With r2SCAN on r2SCAN+rVV10 geometries, we obtain for the Ce_Hf defect at the head-to-tail 90° (011) domain wall in Pca21 HfO2 (a twin that exchanges b and c, by the operation (a,c,b), charge 0, defect at (0, 0, 0) of the non-polar parent's cell, one defect per 74 Å² of wall, wall moving with oxygen staying in its cation tetrahedron) (remark: not checked against measurements) an Eb of the pristine domain wall (same wall area) of 0.064 eV. Calculations on N on the O sublattice at the 180° domain boundary on (010) in polar orthorhombic Hf0.5Zr0.5O2 (Pca2_1, No. 29) (with the tetragonal pattern reversed and the polar layers in register, which is locally Pbca, cations ordered in planes that alternate along c, charge -1, defect at (0.25, 0.75, 0.25) of the non-polar parent's cell, 3-fold O site, one defect per 53 Å² of wall, wall moving with oxygen crossing the cation plane) with LDA on r2SCAN+rVV10 geometries (remark: not checked against measurements) yield an Eb of the pristine domain wall (same wall area) of 0.766 eV. Calculations on Mg-for-Ga substitution at the (21-30) 180° domain wall of wurtzite-structure GaN (an IDB* with a kink every 2½ cells, whose step moves those kinks, charge -1, one defect per 87 Å² of wall) with LDA on r2SCAN+rVV10 geometries (remark: not checked against measurements) yield an Eb of the pristine domain wall (same wall area) of 1.146 eV. With r2SCAN on r2SCAN+rVV10 geometries, we obtain for Sc on the Hf sublattice at the 180° domain boundary on (100) in polar orthorhombic Hf0.5Zr0.5O2 (Pca2_1, No. 29) (with the tetragonal pattern reversed and the polar layers in register, cations ordered in planes that alternate along c, charge -1, defect at (0, 0, 0) of the non-polar parent's cell, one defect per 51 Å² of wall, wall moving with oxygen crossing the cation plane) (remark: not checked against measurements) an Eb of the pristine domain wall (same wall area) of 0.105 eV. With LDA on r2SCAN+rVV10 geometries, we obtain for paired Sr_Hf and V_O at the 180° DW on (010) in o-Hf0.5Zr0.5O2 (Pca2_1) (with the tetragonal pattern kept and the polar layers in register, cations ordered in planes that alternate along c, charge 0, defect at (0, 0, 0) and (0.25, -0.25, 0.25) of the non-polar parent's cell, 3-fold O site, one defect per 53 Å² of wall, wall moving with oxygen staying in its cation tetrahedron) (remark: not checked against measurements) an Eb of the pristine domain wall (same wall area) of 0.080 eV. With r2SCAN on r2SCAN+rVV10 geometries, we obtain for V_N at a (10-10) 180° domain wall in wurtzite AlN (the zigzag inversion boundary IDB*, at +4% biaxial strain across the polar axis, charge +1, one defect per 94 Å² of wall, wall moving held flat) (remark: not checked against measurements) an Eb of the pristine domain wall (same wall area) of 2.039 eV. With PBEsol on r2SCAN+rVV10 geometries, we obtain for a vacancy of O at the head-to-tail 90° domain wall on (011) in polar orthorhombic (Pca21) HfO2 (a twin that exchanges b and c, by the operation (a,c,b), charge +2, defect at (0.25, 0.75, 0.75) of the non-polar parent's cell, 3-fold O site, one defect per 74 Å² of wall, wall moving with oxygen staying in its cation tetrahedron) (remark: not checked against measurements) an Eb of the pristine domain wall (same wall area) of 0.079 eV. With PBEsol on r2SCAN+rVV10 geometries, we obtain for polar orthorhombic Pca2₁ ZrO2 with a proton bound to O at the 180° domain wall on (100) (with the tetragonal pattern reversed and the polar layers in register, charge +1, defect at (0.25, 0.25, 0.25) of the non-polar parent's cell, 4-fold O site, one defect per 51 Å² of wall, wall moving with oxygen crossing the cation plane) (remark: not checked against measurements) an Eb of the pristine domain wall (same wall area) of 0.086 eV. Calculations on Li-for-Zn substitution at the (21-30) 180° domain wall of wurtzite-structure ZnO (an IDB* with a kink every 2½ cells, whose step moves those kinks, charge -1, one defect per 89 Å² of wall) with r2SCAN+rVV10 (remark: not checked against measurements) yield an Eb of the pristine domain wall (same wall area) of 0.491 eV. With r2SCAN on r2SCAN+rVV10 geometries, we obtain for tantalum on the lithium sublattice at the 180-degree (11-20) domain wall in R3c-phase LiNbO3 (the Y wall, charge +4, defect at (0.25, 0.25, 0.25) of the non-polar parent's rhombohedral cell, one defect per 82 Å² of wall) (remark: not checked against measurements) an Eb of the pristine domain wall (same wall area) of 0.214 eV. With HSE06 on r2SCAN+rVV10 geometries, we obtain for the La_Hf defect at the head-to-tail 90° (011) domain wall in Pca21 HfO2 (a twin that exchanges b and c, by the operation (a,c,b), charge -1, defect at (0.5, 0.5, 0) of the non-polar parent's cell, one defect per 74 Å² of wall, wall moving with oxygen staying in its cation tetrahedron) (remark: not checked against measurements) an Eb of the pristine domain wall (same wall area) of 0.060 eV. Calculations on a proton bound to O at the head-to-tail 90° domain wall on (011) in polar orthorhombic (Pca21) HfO2 (a twin that exchanges b and c, by the operation (a,c,b), charge +1, defect at (0.25, 0.75, 0.25) of the non-polar parent's cell, O site 3-fold in one domain and 4-fold in the other, one defect per 74 Å² of wall, wall moving with oxygen staying in its cation tetrahedron) with HSE06 on r2SCAN+rVV10 geometries (remark: not checked against measurements) yield an Eb of the pristine domain wall (same wall area) of 0.060 eV. Calculations on an O vacancy at the 180° domain wall on (010) in polar orthorhombic (Pca2₁) Hf0.5Zr0.5O2 (with the tetragonal pattern kept and the polar layers in register, cations ordered in planes that alternate along c, charge +2, defect at (0.25, 0.75, 0.25) of the non-polar parent's cell, 3-fold O site, one defect per 53 Å² of wall, wall moving with oxygen staying in its cation tetrahedron) with LDA on r2SCAN+rVV10 geometries (remark: not checked against measurements) yield an Eb of the pristine domain wall (same wall area) of 0.080 eV. With PBEsol on r2SCAN+rVV10 geometries, we obtain for the Ti-site Mg dopant–oxygen vacancy complex at the 180° (100) domain wall in tetragonal BaTiO3 (with a and b clamped to SrTiO3, charge 0, defect at (0.5, 0.5, 0.5) and (0.5, 0.5, 0) of the non-polar parent's cell, one defect per 65 Å² of wall, wall moving held flat) (remark: not checked against measurements) an Eb of the pristine domain wall (same wall area) of 0.307 eV. With PBEsol on r2SCAN+rVV10 geometries, we obtain for V_Ga at a (10-10) 180° domain wall in wurtzite GaN (the zigzag inversion boundary IDB*, charge -3, one defect per 99 Å² of wall, wall moving held flat) (remark: not checked against measurements) an Eb of the pristine domain wall (same wall area) of 3.305 eV. With PBEsol on r2SCAN+rVV10 geometries, we obtain for paired Al_Hf and V_O at the 180° DW on (010) in o-HfO2 (Pca2_1) (with the tetragonal pattern reversed and the polar layers in register, which is locally Pbca, charge +1, defect at (0, 0, 0) and (0.25, -0.25, -0.25) of the non-polar parent's cell, 3-fold O site, one defect per 53 Å² of wall, wall moving with oxygen staying in its cation tetrahedron) (remark: not checked against measurements) an Eb of the pristine domain wall (same wall area) of 1.937 eV. With r2SCAN on r2SCAN+rVV10 geometries, we obtain for paired Y_Hf and V_O at the 180° DW on (010) in o-Hf0.5Zr0.5O2 (Pca2_1) (with the tetragonal pattern kept and the polar layers in register, cations ordered in planes that alternate along c, charge +1, defect at (0, 0, 0) and (0.25, -0.25, 0.25) of the non-polar parent's cell, 3-fold O site, one defect per 53 Å² of wall, wall moving with oxygen staying in its cation tetrahedron) (remark: not checked against measurements) an Eb of the pristine domain wall (same wall area) of 0.158 eV. With LDA on r2SCAN+rVV10 geometries, we obtain for La in place of Hf paired with a vacancy of O at the 180° domain wall on (010) in polar orthorhombic (Pca21) Hf0.5Zr0.5O2 (with the tetragonal pattern kept and the polar layers in register, cations ordered in planes that alternate along c, charge +1, defect at (0, 0, 0) and (0.25, -0.25, 0.25) of the non-polar parent's cell, 3-fold O site, one defect per 53 Å² of wall, wall moving with oxygen staying in its cation tetrahedron) (remark: not checked against measurements) an Eb of the pristine domain wall (same wall area) of 0.080 eV. Calculations on N_O substitutional defect at the 180° DW on (100) in tetragonal PbTiO3 (with a and b clamped to SrTiO3, charge -1, defect at (0.5, 0.5, 0) of the non-polar parent's cell, one defect per 65 Å² of wall, wall moving held flat) with r2SCAN+rVV10 (remark: not checked against measurements) yield an Eb of the pristine domain wall (same wall area) of 0.317 eV. With PBEsol on r2SCAN+rVV10 geometries, we obtain for La in place of Zr paired with a vacancy of O at the 180° domain wall on (010) in polar orthorhombic (Pca21) ZrO2 (with the tetragonal pattern reversed and the polar layers in register, which is locally Pbca, charge +1, defect at (0, 0, 0) and (-0.25, -0.25, 0.25) of the non-polar parent's cell, 3-fold O site, one defect per 54 Å² of wall, wall moving with oxygen crossing the cation plane) (remark: not checked against measurements) an Eb of the pristine domain wall (same wall area) of 0.650 eV. Calculations on Ti-for-Al substitution at the (10-10) 180° domain wall of wurtzite-structure AlN (the zigzag inversion boundary IDB*, charge +1, one defect per 93 Å² of wall, wall moving held flat) with LDA on r2SCAN+rVV10 geometries (remark: not checked against measurements) yield an Eb of the pristine domain wall (same wall area) of 2.976 eV. Calculations on Be in place of Al at the 180° domain wall on (11-20) in wurtzite AlN (the armchair inversion boundary, charge -1, one defect per 107 Å² of wall, wall moving held flat) with r2SCAN on r2SCAN+rVV10 geometries (remark: not checked against measurements) yield an Eb of the pristine domain wall (same wall area) of 2.048 eV. With r2SCAN on r2SCAN+rVV10 geometries, we obtain for O in place of N at the 180° domain wall on (11-20) in wurtzite AlN (the armchair inversion boundary, charge +1, one defect per 107 Å² of wall, wall moving held flat) (remark: not checked against measurements) an Eb of the pristine domain wall (same wall area) of 2.048 eV. Calculations on paired Gd_Hf and V_O at the 180° DW on (010) in o-HfO2 (Pca2_1) (with the tetragonal pattern kept and the polar layers in register, charge +1, defect at (0, 0, 0) and (0.25, -0.25, -0.25) of the non-polar parent's cell, 3-fold O site, one defect per 53 Å² of wall, wall moving with oxygen staying in its cation tetrahedron) with LDA on r2SCAN+rVV10 geometries (remark: not checked against measurements) yield an Eb of the pristine domain wall (same wall area) of 0.191 eV. Calculations on polar orthorhombic Pca2₁ Hf0.5Zr0.5O2 with a proton bound to O at the 180° domain wall on (010) (with the tetragonal pattern reversed and the polar layers in register, which is locally Pbca, cations ordered in planes that alternate along c, charge +1, defect at (0.25, 0.25, 0.25) of the non-polar parent's cell, 4-fold O site, one defect per 53 Å² of wall, wall moving with oxygen crossing the cation plane) with LDA on r2SCAN+rVV10 geometries (remark: not checked against measurements) yield an Eb of the pristine domain wall (same wall area) of 0.766 eV. With LDA on r2SCAN+rVV10 geometries, we obtain for Y in place of Al paired with O in place of N at the 180° domain wall on (11-20) in wurtzite AlN (the armchair inversion boundary, charge +1, defect at (0.333, 0.667, 0) and (-0.333, 0.333, 0) of the non-polar parent's cell, one defect per 107 Å² of wall, wall moving held flat) (remark: not checked against measurements) an Eb of the pristine domain wall (same wall area) of 1.946 eV. Calculations on an O vacancy at the 180° domain wall on (010) in polar orthorhombic (Pca2₁) ZrO2 (with the tetragonal pattern reversed and the polar layers in register, which is locally Pbca, charge +2, defect at (0.25, 0.75, 0.25) of the non-polar parent's cell, 3-fold O site, one defect per 54 Å² of wall, wall moving with oxygen crossing the cation plane) with PBEsol on r2SCAN+rVV10 geometries (remark: not checked against measurements) yield an Eb of the pristine domain wall (same wall area) of 0.650 eV. With PBEsol on r2SCAN+rVV10 geometries, we obtain for Al in place of Zn at the 180° domain wall on (10-10) in wurtzite ZnO (the zigzag inversion boundary IDB*, charge +1, one defect per 201 Å² of wall, wall moving held flat) (remark: not checked against measurements) an Eb of the pristine domain wall (same wall area) of 2.845 eV. With HSE06 on r2SCAN+rVV10 geometries, we obtain for Sr in place of Hf paired with a vacancy of O at the 180° domain wall on (010) in polar orthorhombic (Pca21) HfO2 (with the tetragonal pattern reversed and the polar layers in register, which is locally Pbca, charge 0, defect at (0, 0, 0) and (0.25, -0.25, -0.25) of the non-polar parent's cell, 3-fold O site, one defect per 53 Å² of wall, wall moving with oxygen crossing the cation plane) (remark: not checked against measurements) an Eb of the pristine domain wall (same wall area) of 0.930 eV. Calculations on Hf-for-Al substitution at the (21-30) 180° domain wall of wurtzite-structure AlN (an IDB* with a kink every 2½ cells, whose step moves those kinks, charge +1, one defect per 82 Å² of wall) with PBEsol on r2SCAN+rVV10 geometries (remark: not checked against measurements) yield an Eb of the pristine domain wall (same wall area) of 0.940 eV. With HSE06 on r2SCAN+rVV10 geometries, we obtain for Nb in place of Ga at the 180° domain wall on (21-30) in wurtzite GaN (an IDB* with a kink every 2½ cells, whose step moves those kinks, charge +2, one defect per 87 Å² of wall) (remark: not checked against measurements) an Eb of the pristine domain wall (same wall area) of 1.137 eV. With LDA on r2SCAN+rVV10 geometries, we obtain for Bi on the Hf sublattice at the 180° domain boundary on (010) in polar orthorhombic Hf0.5Zr0.5O2 (Pca2_1, No. 29) (with the tetragonal pattern reversed and the polar layers in register, which is locally Pbca, cations ordered in planes that alternate along c, charge -1, defect at (0, 0, 0) of the non-polar parent's cell, one defect per 53 Å² of wall, wall moving with oxygen crossing the cation plane) (remark: not checked against measurements) an Eb of the pristine domain wall (same wall area) of 0.766 eV.